Relaxed structures from a DFT study of Si on Ga's site at the As core of the Frank partial of vacancy type in GaAs (F-43m)

They can include metastable forms and reference structures, such as a clean host or a free molecule. Learned potentials proposed many of the starting structures, and made any amorphous part.

The defect in the dipole's cell (As308Ga307Si, charge +1), relaxed in r2SCAN:
616
Lattice="21.3215 -21.2769 -1.8854 20.0624 21.2769 1.9412 0 0 16.0337" pbc="T T T"
As 23.964 -11.872 0.05
Ga 26.28 -11.035 0.029
As 26.287 -8.579 0.033
Ga 28.534 -7.613 0.008
As 33.072 -7.467 0.028
Ga 7.866 -6.643 0.043
As 28.511 -5.206 0.022
Ga 24.008 -4.543 0.042
As 7.915 -4.172 0.031
Ga 30.556 -3.885 0.035
As 35.281 -3.74 0.049
Ga 10.279 -3.629 -0.031
Ga 3.356 -2.954 0.03
As 24.104 -2.108 0.04
Ga 29.547 -1.701 0.034
Ga 26.368 -1.224 0.023
As 3.501 -0.468 0.041
As 37.711 -0.358 0.049
As 19.108 -18.344 0.09
Ga 21.494 -17.579 0.092
As 21.58 -15.116 0.072
Ga 23.935 -14.334 0.059
Ga 16.944 -14.103 0.077
As 16.999 -11.638 0.07
Ga 19.344 -10.948 0.065
Ga 12.43 -10.408 0.077
As 19.377 -8.498 0.063
As 12.446 -7.952 0.089
Ga 21.698 -7.753 0.053
Ga 14.814 -7.395 0.059
Ga 35.274 -6.266 0.051
As 21.708 -5.308 0.054
As 14.848 -4.962 0.061
Ga 17.193 -4.333 0.068
Ga 37.64 -2.853 0.055
As 17.25 -1.912 0.091
Ga 19.565 -1.177 0.068
Ga 12.701 -0.618 0.1
As 12.594 1.718 0.882
Ga 9.457 7.58 1.794
As 7.355 6.192 1.938
As 14.098 7.663 1.929
As 9.527 10.033 1.875
Ga 11.687 11.322 1.908
Ga 27.451 -14.283 2.035
As 27.469 -11.783 2.039
Ga 29.68 -10.618 2.015
As 29.758 -8.158 2.031
Ga 25.147 -7.764 2.04
Ga 31.895 -6.792 2.038
As 25.15 -5.314 2.043
Ga 27.41 -4.387 2.027
As 31.891 -4.283 2.039
As 4.507 -3.832 2.032
Ga 6.897 -3.166 2.032
Ga 34.056 -2.939 2.047
As 27.73 -1.956 2.031
Ga 22.998 -1.248 2.049
As 7.177 -0.649 2.02
As 34.066 -0.311 2.041
Ga 4.816 0.321 2.018
Ga 31.874 0.99 2.03
As 22.989 1.18 2.046
Ga 25.298 1.954 2.033
As 4.984 2.823 2.003
As 32.156 3.473 2.022
Ga 7.393 3.618 2.01
Ga 34.541 4.028 2.024
As 25.301 4.361 2.025
As 18.524 4.525 2.036
Ga 27.647 4.927 2.021
Ga 20.82 5.307 2.02
As 34.651 6.515 2.013
As 27.725 7.36 2.005
As 20.849 7.745 1.995
Ga 30.104 7.862 2.008
Ga 23.165 8.483 1.998
Ga 16.345 8.593 1.971
As 30.124 10.319 1.999
As 23.189 10.925 1.983
As 16.31 11.03 1.952
Ga 25.53 11.605 1.989
Ga 18.618 11.871 1.966
As 25.563 14.053 1.978
As 18.639 14.324 1.956
Ga 20.98 15.107 1.967
As 21.047 17.566 1.959
As 22.686 -18.406 2.099
Ga 17.938 -17.493 2.094
As 25.115 -15.144 2.065
As 18.061 -15.013 2.08
Ga 20.421 -14.277 2.077
As 20.476 -11.813 2.068
As 13.546 -11.339 2.071
Ga 22.81 -11.043 2.057
Ga 15.898 -10.718 2.074
As 22.838 -8.585 2.054
As 15.922 -8.267 2.075
As 8.959 -7.568 2.055
Ga 18.268 -7.623 2.068
Ga 11.309 -6.97 2.064
As 18.294 -5.185 2.073
As 11.325 -4.484 2.071
Ga 20.608 -4.453 2.06
Ga 13.733 -4.126 2.067
As 20.69 -2.016 2.063
As 13.711 -1.729 2.076
Ga 16.083 -1.07 2.074
Ga 38.952 0.453 2.051
As 16.253 1.33 2.077
Ga 18.525 2.094 2.058
Ga 13.973 5.279 2.123
As 11.566 4.753 2.549
As 12.74 1.499 3.375
As 10.845 6.893 3.663
Ga 12.895 8.282 3.913
As 12.892 10.711 3.924
As 15.149 14.249 3.944
As 17.504 17.598 3.949
As 19.971 20.877 3.948
Ga 26.27 -11.036 4.045
As 26.28 -8.578 4.047
As 12.448 -7.939 4.045
Ga 28.511 -7.581 4.028
As 33.076 -7.472 4.043
As 28.498 -5.184 4.038
Ga 24.011 -4.544 4.05
Ga 30.557 -3.885 4.042
As 35.281 -3.739 4.05
Ga 3.356 -2.957 4.028
Ga 29.547 -1.701 4.019
Ga 26.37 -1.23 4.046
As 3.506 -0.472 3.998
Ga 1.165 0.398 3.995
As 30.534 0.498 4.039
Ga 35.359 0.511 4.037
As 26.397 1.151 4.047
Ga 21.859 2.021 4.049
Ga 15.043 2.111 4.019
As 8.552 2.615 4.045
As 35.618 3.044 4.032
Ga 3.756 3.655 3.991
As 28.734 4.117 4.044
As 21.905 4.455 4.034
Ga 31.123 4.477 4.038
Ga 24.216 5.194 4.041
Ga 17.431 5.353 4.044
As 31.21 6.935 4.018
Ga 33.574 7.478 4.02
As 24.273 7.623 4.002
As 17.442 7.783 3.99
Ga 26.613 8.276 3.988
Ga 19.74 8.592 4
As 26.642 10.71 3.987
As 19.751 11.038 3.977
Ga 29.017 11.248 4
Ga 15.131 11.774 3.955
Ga 22.079 11.8 3.984
As 22.122 14.256 3.973
Ga 24.476 14.971 3.983
Ga 17.468 15.131 3.957
Ga 19.873 18.401 3.957
As 19.11 -18.345 4.101
Ga 21.498 -17.583 4.106
As 21.579 -15.119 4.084
Ga 23.933 -14.34 4.074
Ga 16.943 -14.108 4.082
As 23.958 -11.875 4.063
As 16.999 -11.642 4.075
Ga 19.344 -10.949 4.073
Ga 12.436 -10.395 4.06
As 19.378 -8.498 4.071
Ga 21.7 -7.754 4.06
Ga 14.812 -7.373 4.085
Ga 7.859 -6.638 4.059
Ga 35.276 -6.265 4.058
As 21.71 -5.308 4.062
As 14.838 -4.934 4.096
Ga 17.186 -4.32 4.075
As 7.9 -4.163 4.062
Ga 37.639 -2.851 4.063
As 24.105 -2.11 4.055
As 17.243 -1.897 4.063
Ga 19.559 -1.164 4.055
Ga 12.703 -0.796 4.126
As 37.711 -0.355 4.053
Ga 8.247 0.11 4.146
As 19.557 1.268 4.091
As 15.17 4.504 4.069
Ga 10.267 -3.646 4.175
Ga 11.018 3.084 4.251
As 10.35 -1.224 4.813
Ga 28.613 1.826 4.8
Ga 9.547 7.335 5.788
As 9.594 9.88 5.831
As 7.343 6.152 5.899
As 13.997 7.52 5.94
Ga 11.683 11.311 5.927
Ga 27.486 -14.305 6.046
As 27.485 -11.8 6.036
Ga 29.711 -10.664 5.957
As 29.771 -8.189 6.004
Ga 31.893 -6.791 6.042
Ga 27.409 -4.378 6.046
As 31.891 -4.278 6.048
As 4.47 -3.848 6.041
As 27.748 -1.951 6.046
As 34.126 -0.341 6.049
Ga 4.666 0.34 6.03
Ga 31.933 0.869 6.04
Ga 25.22 1.914 6.04
As 4.953 2.823 5.998
As 32.153 3.41 6.03
Ga 7.37 3.606 6.016
Ga 34.527 4.018 6.034
As 25.335 4.343 6.029
Ga 27.668 5.061 6.025
Ga 20.805 5.296 6.043
As 34.648 6.507 6.026
As 27.71 7.458 6.012
As 20.859 7.737 5.999
Ga 30.107 7.882 6.015
Ga 16.251 8.521 5.982
Ga 23.172 8.484 6.004
As 30.132 10.335 6.007
As 23.19 10.925 5.99
As 16.284 10.981 5.963
Ga 25.535 11.586 5.997
Ga 18.594 11.847 5.976
As 25.563 14.04 5.99
As 18.629 14.308 5.964
Ga 20.972 15.099 5.973
As 21.045 17.561 5.962
As 22.696 -18.405 6.115
Ga 17.936 -17.492 6.101
As 25.133 -15.146 6.075
As 18.058 -15.012 6.09
Ga 20.417 -14.276 6.086
As 20.474 -11.813 6.077
As 13.536 -11.317 6.077
Ga 22.807 -11.04 6.066
Ga 15.896 -10.73 6.079
As 22.837 -8.582 6.064
As 15.923 -8.285 6.077
Ga 25.145 -7.759 6.051
As 8.973 -7.574 6.061
Ga 18.265 -7.623 6.075
Ga 11.358 -7.095 6.077
As 25.15 -5.31 6.054
As 18.287 -5.185 6.077
As 11.409 -4.665 6.083
Ga 20.601 -4.457 6.066
Ga 13.742 -4.009 6.099
Ga 6.836 -3.167 6.064
Ga 34.071 -2.955 6.055
As 20.658 -2.021 6.068
As 13.852 -1.561 6.139
Ga 22.971 -1.257 6.055
Ga 16.202 -1.03 6.087
As 6.925 -0.635 6.083
Ga 38.961 0.451 6.059
As 22.939 1.171 6.052
As 16.049 1.374 6.133
Ga 18.384 2.112 6.079
As 18.501 4.538 6.07
Ga 13.893 5.074 6.07
As 12.112 3.422 6.378
As 10.381 -1.189 7.34
Ga 28.613 1.829 7.273
As 10.698 6.859 7.84
Ga 12.824 8.197 7.931
As 12.874 10.657 7.936
Ga 26.281 -11.036 8.044
As 26.288 -8.58 8.049
Ga 28.535 -7.614 8.024
As 28.511 -5.207 8.039
As 7.915 -4.17 8.049
Ga 10.278 -3.621 7.985
Ga 3.355 -2.954 8.047
Ga 26.367 -1.224 8.038
Ga 8.336 0.205 7.962
Ga 1.162 0.399 8.036
As 30.532 0.499 8.038
As 26.398 1.156 8.033
As 8.583 2.827 8.043
As 35.618 3.041 8.038
Ga 3.772 3.655 8.006
As 28.734 4.123 8.011
As 21.912 4.453 8.044
Ga 31.124 4.479 8.018
Ga 24.221 5.193 8.017
As 31.21 6.937 8.018
Ga 33.571 7.493 8.024
As 24.27 7.622 8.013
As 17.45 7.782 7.981
Ga 26.611 8.273 8.033
Ga 19.745 8.589 7.992
As 26.639 10.706 8.013
As 19.751 11.034 7.981
Ga 29.011 11.247 8.01
Ga 15.11 11.757 7.956
Ga 22.077 11.795 7.991
As 15.143 14.241 7.952
As 22.113 14.249 7.981
Ga 24.462 14.96 7.987
Ga 17.464 15.128 7.964
As 17.506 17.599 7.956
Ga 19.88 18.403 7.965
As 19.997 20.881 7.956
As 19.108 -18.344 8.108
Ga 21.494 -17.579 8.11
As 21.581 -15.116 8.089
Ga 23.935 -14.335 8.076
Ga 16.945 -14.103 8.093
As 23.964 -11.872 8.066
As 16.999 -11.637 8.086
Ga 19.343 -10.947 8.08
Ga 12.43 -10.405 8.094
As 19.376 -8.496 8.078
As 12.446 -7.949 8.105
Ga 21.698 -7.752 8.068
As 33.073 -7.47 8.053
Ga 14.813 -7.389 8.075
Ga 7.866 -6.641 8.06
Ga 35.274 -6.267 8.069
As 21.707 -5.306 8.069
As 14.845 -4.955 8.076
Ga 24.007 -4.542 8.057
Ga 17.189 -4.321 8.085
Ga 30.557 -3.885 8.052
As 35.282 -3.741 8.068
Ga 37.64 -2.854 8.072
As 24.102 -2.108 8.055
As 17.24 -1.898 8.11
Ga 29.546 -1.701 8.052
Ga 19.558 -1.17 8.086
Ga 12.696 -0.595 8.11
As 3.5 -0.468 8.06
As 37.712 -0.358 8.066
Ga 35.36 0.51 8.061
As 19.561 1.263 8.055
Ga 21.861 2.019 8.057
Ga 10.711 4.351 8.132
As 15.109 4.519 8.131
Ga 17.384 5.355 8.081
Ga 14.948 2.115 8.237
As 12.592 1.741 8.89
Ga 9.462 7.572 9.797
As 14.098 7.658 9.937
As 9.529 10.026 9.892
Ga 11.688 11.318 9.935
Ga 27.45 -14.282 10.049
Ga 29.678 -10.62 10.028
As 29.757 -8.16 10.047
Ga 27.409 -4.387 10.042
As 4.508 -3.832 10.049
As 27.729 -1.956 10.046
As 7.179 -0.647 10.042
Ga 4.816 0.32 10.039
Ga 31.874 0.991 10.046
Ga 25.297 1.954 10.049
As 4.979 2.822 10.03
As 32.156 3.474 10.037
Ga 7.385 3.618 10.038
Ga 34.541 4.028 10.04
As 25.301 4.361 10.038
Ga 27.647 4.927 10.036
Ga 20.817 5.307 10.049
As 7.355 6.19 9.955
As 34.651 6.515 10.029
As 27.725 7.36 10.021
As 20.847 7.745 10.009
Ga 30.104 7.863 10.024
Ga 23.164 8.482 10.014
Ga 16.342 8.592 9.974
As 30.124 10.32 10.015
As 23.189 10.925 9.999
As 16.31 11.029 9.966
Ga 25.53 11.606 10.006
Ga 18.617 11.87 9.98
As 25.563 14.054 9.995
As 18.639 14.324 9.972
Ga 20.98 15.107 9.983
As 21.047 17.566 9.976
As 22.685 -18.406 10.119
Ga 17.938 -17.492 10.11
As 25.115 -15.144 10.083
As 18.061 -15.013 10.097
Ga 20.421 -14.277 10.094
As 20.476 -11.813 10.084
As 27.467 -11.783 10.056
As 13.546 -11.338 10.087
Ga 22.81 -11.042 10.072
Ga 15.898 -10.717 10.09
As 22.838 -8.585 10.069
As 15.921 -8.266 10.09
Ga 25.146 -7.764 10.056
As 8.959 -7.567 10.071
Ga 18.267 -7.622 10.083
Ga 11.309 -6.967 10.08
Ga 31.892 -6.789 10.056
As 25.15 -5.314 10.058
As 18.293 -5.183 10.086
As 11.324 -4.482 10.085
Ga 20.607 -4.453 10.076
As 31.89 -4.281 10.057
Ga 13.732 -4.117 10.083
Ga 6.897 -3.164 10.051
Ga 34.056 -2.939 10.064
As 20.689 -2.016 10.077
As 13.704 -1.718 10.09
Ga 22.997 -1.248 10.064
Ga 16.078 -1.066 10.105
As 34.066 -0.311 10.057
Ga 38.952 0.453 10.068
As 22.988 1.18 10.06
As 16.247 1.334 10.124
Ga 18.522 2.094 10.084
As 18.521 4.524 10.069
Ga 13.971 5.273 10.147
As 11.561 4.753 10.529
As 12.74 1.487 11.408
As 10.833 6.876 11.678
Ga 12.88 8.255 11.908
Ga 28.51 -7.581 12.043
Ga 3.356 -2.958 12.045
Ga 29.545 -1.699 12.035
As 3.506 -0.473 12.018
Ga 1.164 0.398 12.013
As 35.617 3.044 12.048
Ga 3.753 3.655 12.013
As 31.211 6.936 12.034
Ga 33.575 7.478 12.036
As 24.274 7.624 12.018
As 17.446 7.787 11.999
Ga 26.615 8.277 12.004
Ga 19.749 8.593 12.015
As 12.895 10.689 11.954
As 26.643 10.711 12.003
As 19.752 11.038 11.992
Ga 29.018 11.249 12.017
Ga 15.131 11.767 11.968
Ga 22.081 11.801 12.001
As 15.148 14.244 11.962
As 22.122 14.256 11.99
Ga 24.477 14.971 12
Ga 17.467 15.128 11.974
As 17.504 17.596 11.966
Ga 19.873 18.399 11.975
As 19.971 20.876 11.966
As 19.109 -18.345 12.118
Ga 21.495 -17.582 12.123
As 21.579 -15.119 12.101
Ga 23.932 -14.338 12.091
Ga 16.943 -14.108 12.099
As 23.956 -11.874 12.079
As 16.999 -11.642 12.091
Ga 26.268 -11.035 12.061
Ga 19.344 -10.95 12.088
Ga 12.437 -10.395 12.076
As 26.278 -8.577 12.063
As 19.378 -8.499 12.085
As 12.448 -7.94 12.061
Ga 21.7 -7.755 12.076
As 33.074 -7.474 12.059
Ga 14.812 -7.373 12.1
Ga 7.859 -6.639 12.076
Ga 35.275 -6.267 12.074
As 21.711 -5.309 12.077
As 28.497 -5.184 12.054
As 14.838 -4.934 12.109
Ga 24.012 -4.545 12.065
Ga 17.188 -4.327 12.092
As 7.9 -4.164 12.079
Ga 30.554 -3.882 12.058
As 35.281 -3.741 12.066
Ga 37.639 -2.852 12.08
As 24.106 -2.111 12.069
As 17.248 -1.906 12.081
Ga 19.563 -1.17 12.073
Ga 26.371 -1.229 12.061
As 37.71 -0.356 12.07
As 30.535 0.498 12.055
Ga 35.359 0.512 12.053
As 26.399 1.151 12.062
As 19.564 1.262 12.108
Ga 21.865 2.018 12.067
Ga 15.023 2.092 12.072
As 8.579 2.624 12.073
As 28.736 4.117 12.059
As 15.155 4.511 12.148
As 21.918 4.452 12.052
Ga 31.124 4.477 12.054
Ga 24.226 5.194 12.058
Ga 17.447 5.363 12.083
Ga 10.268 -3.651 12.192
Ga 12.704 -0.804 12.153
Ga 8.259 0.115 12.165
Ga 11.055 3.11 12.245
As 10.353 -1.231 12.833
Ga 28.614 1.827 12.816
Ga 9.54 7.341 13.803
As 9.589 9.882 13.848
As 7.34 6.157 13.917
Ga 11.678 11.309 13.943
Ga 29.706 -10.662 13.975
As 29.769 -8.186 14.02
Ga 4.67 0.342 14.047
As 4.962 2.825 14.016
As 32.153 3.41 14.047
Ga 7.383 3.614 14.035
As 25.343 4.342 14.045
Ga 27.674 5.062 14.042
As 34.648 6.507 14.043
As 14.001 7.495 13.965
As 27.711 7.459 14.029
As 20.864 7.737 14.016
Ga 30.108 7.882 14.032
Ga 16.285 8.517 14.001
Ga 23.178 8.485 14.02
As 30.132 10.335 14.024
As 23.192 10.925 14.007
As 16.28 10.976 13.98
Ga 25.537 11.586 14.014
Ga 18.597 11.842 13.993
As 25.563 14.04 14.007
As 18.627 14.304 13.981
Ga 20.972 15.096 13.99
As 21.044 17.559 13.98
As 22.696 -18.405 14.13
Ga 17.935 -17.491 14.118
As 25.133 -15.145 14.091
As 18.058 -15.011 14.106
Ga 20.416 -14.276 14.102
Ga 27.484 -14.302 14.065
As 20.474 -11.812 14.094
As 27.482 -11.798 14.053
As 13.536 -11.318 14.094
Ga 22.806 -11.04 14.084
Ga 15.896 -10.732 14.095
As 22.836 -8.582 14.081
As 15.923 -8.286 14.092
Ga 25.144 -7.759 14.069
As 8.973 -7.575 14.078
Ga 18.266 -7.628 14.091
Ga 11.358 -7.099 14.093
Ga 31.89 -6.786 14.055
As 25.15 -5.309 14.071
As 18.29 -5.192 14.093
As 11.411 -4.67 14.1
Ga 20.604 -4.461 14.082
Ga 27.408 -4.378 14.063
As 31.889 -4.274 14.063
Ga 13.745 -4.02 14.117
As 4.472 -3.846 14.058
Ga 6.839 -3.166 14.08
Ga 34.071 -2.955 14.071
As 20.664 -2.026 14.084
As 27.747 -1.951 14.062
Ga 22.976 -1.26 14.072
Ga 16.208 -1.05 14.106
As 6.931 -0.631 14.099
As 34.126 -0.341 14.066
Ga 38.96 0.451 14.076
Ga 31.934 0.87 14.056
As 22.946 1.167 14.068
Ga 25.226 1.913 14.056
Ga 18.399 2.101 14.099
Ga 34.526 4.019 14.051
As 18.525 4.529 14.086
Si 13.958 5.109 14.095
Ga 20.827 5.297 14.058
As 13.858 -1.573 14.16
As 16.065 1.356 14.155
As 12.183 3.563 14.373
Ga 28.615 1.829 15.29
As 10.385 -1.197 15.36
As 10.684 6.876 15.863
As 12.877 10.646 15.942
Ga 8.345 0.203 15.979
As 8.62 2.837 16.05
Ga 3.773 3.656 16.02
As 28.735 4.123 16.03
Ga 31.125 4.478 16.035
Ga 24.231 5.193 16.034
As 31.211 6.937 16.035
Ga 33.571 7.492 16.041
As 24.272 7.623 16.031
As 17.459 7.79 16.008
Ga 12.814 8.185 15.972
Ga 19.759 8.592 16.011
As 26.64 10.706 16.029
As 19.754 11.036 15.999
Ga 29.012 11.245 16.027
Ga 15.111 11.755 15.977
Ga 22.08 11.797 16.008
As 15.142 14.239 15.968
As 22.114 14.25 15.998
Ga 24.464 14.96 16.004
Ga 17.464 15.126 15.981
As 17.505 17.597 15.972
Ga 19.879 18.402 15.982
As 19.996 20.88 15.973
Ga 1.162 0.4 16.051
As 30.533 0.498 16.055
Ga 35.36 0.51 16.078
As 26.4 1.155 16.052
As 19.573 1.256 16.072
Ga 21.871 2.016 16.073
As 35.617 3.041 16.056
As 15.106 4.531 16.09
As 21.926 4.45 16.059
Ga 17.41 5.367 16.076
Ga 26.613 8.274 16.05
Ga 14.933 2.098 16.229
Ga 10.744 4.385 16.195
